* BiSbGeO$_{5}$ (Cm): r²SCAN mean Bi–neighbor distance (6 nearest neighbors) 2.389 Å, mean Sb–neighbor distance (6 nearest neighbors) 2.338 Å